Simulation summary

Calculations on ZnGeP2 (P-4m2) (at a temperature of 300 K) with r2SCAN yield a phonon frequency at which cumulative κ_lat reaches 50% of the total of 65 1/cm and a phonon frequency at which cumulative κ_lat reaches 90% of the total of 113 1/cm.
Calculations on Mg2Na3P5O16 (P2/c) (at a temperature of 300 K) with r2SCAN yield a phonon frequency at which cumulative κ_lat reaches 50% of the total of 58 1/cm and a phonon frequency at which cumulative κ_lat reaches 90% of the total of 266 1/cm.